{"formula": "Mg3Zn4S7 (magnesium zinc sulfide)", "sg": "No. 160", "xc": "GGA-PBEsol", "remark": "doubtful", "lattice contribution to the c-axis thermal conductivity at 300 K [W/(m K)]": 10.95}